First-principles data

PBEsol run on RuCoSi₄ [R-3m, no. 166], at 16 GPa finished: volume = 12.7 Å³ per atom